Simulation summary

Sr3Fe2IrO9 (C2/m) was studied in r²SCAN+U, where its mean Bader charge (Sr) equals 1.63 e, its mean Bader charge (Fe) equals 1.91 e, its mean Bader charge (Ir) equals 2.24 e and its mean Bader charge (O) equals -1.22 e.
Na4Ce2Cl9 (P-3c1) was studied in r²SCAN+U, where its energy above hull equals 51 meV/atom and its density equals 2.76 g/cm³.
Sm2Pd2Pb (P4/mbm) was studied in DFT (r2SCAN), where its plasma frequency equals 3.99 eV, its rms Fermi velocity equals 5.34 ×10⁵ m/s, its resistivity times mean free path equals 17.6 ×10⁻¹⁶ Ω m², its lowest plasma frequency equals 3.44 eV, its highest plasma frequency equals 4.91 eV and its resistivity times mean free path along best axis equals 13.7 ×10⁻¹⁶ Ω m².
SrMgSn (P4/nmm) was studied in DFT (r2SCAN), where its mean Bader charge (Sr) equals 1.34 e, its mean Bader charge (Mg) equals 1.43 e and its mean Bader charge (Sn) equals -2.78 e.
Within DFT (r2SCAN), Sc3CuAl3Ge2 (P-62m) is found to have a permittivity at 633 nm (ε1) of 2.3 and a permittivity at 633 nm (ε2) of 26.
Within DFT (r2SCAN), Ti5Mo2Rh (Pbam) is found to have a magnetisation of 0.10 T and a spin polarisation at Fermi level of 32 %.
KHg2Cl5 (Cmcm) was studied in r²SCAN+rVV10, where its energy above hull equals 94 meV/atom, its cohesive energy equals 2.26 eV/atom, its density equals 4.13 g/cm³ and its formation energy with spin-orbit coupling equals -1.128 eV/atom.
Ca2AgGa3 (Cm) was studied in DFT (r2SCAN), where its nearest neighbours (Ga–Ga) equals 2.62 Å, its nearest neighbours (Ag–Ga) equals 2.63 Å, its nearest neighbours (Ca–Ga) equals 3.09 Å and its nearest neighbours (Ca–Ag) equals 3.11 Å.